Simulation summary

[harmonic transition-state theory on rev-vdW-DF2] SiI3CH2CHCH2* → SiI2CH2CHCH2* + I* on the Si-terminated NiSi2(111) surface (remark: this method missed its lab check on barriers): log10 kf(200 °C) in s⁻¹ = 6.9, log10 kf(300 °C) in s⁻¹ = 8.0, log10 kf(400 °C) in s⁻¹ = 8.7, log10 of the reverse rate constant in s⁻¹ at 300 °C, per site at unit coverages = -2.2, log₁₀ of the surface reaction probability per collision from the gas phase at 300 °C = -1.0
[HISS] defect of charge +2 consisting of holes self-trapped as a peroxide in an amorphous oxide of indium, gallium and zinc in the atomic ratio 4:1:1, located within a few Å of an O atom contributing to the VBM, whose bonds were originally 1.91 and 1.91 Å to Zn and 2.12 Å to In (remark: a learned potential made the glass; not checked against measurements, and a related check on crystals missed; one site in one model): Ec − ε(0/2+) = 1.72 eV, ε(0/2+) − Ev = 1.38 eV
[r2SCAN] substitutional S on the Ru site at the RuAl(110)/Ti(0001) coincidence interface, one solute per 1.26 nm² of interface, lattice-matched at 10:18 surface cells with a 5.3° twist, mismatch strain of -2.2% and -4.2% taken up by Ti (remark: not checked against measurements; an idealized interface, with no sites tried inside the Ti; the solute relaxes over 1 Å off that site): minimum segregation energy over all sites, relative to a substitutional site in bulk RuAl (negative if bound) = -1.20 eV
[PBE0-D3(BJ)//ωB97X-D3(BJ)] electron attachment to an isolated SiH3(NCO) molecule with dissociation into neutral SiH3 and the NCO⁻ anion (remark: not checked against measurements): thermochemical threshold Eth(0 K) = 1.44 eV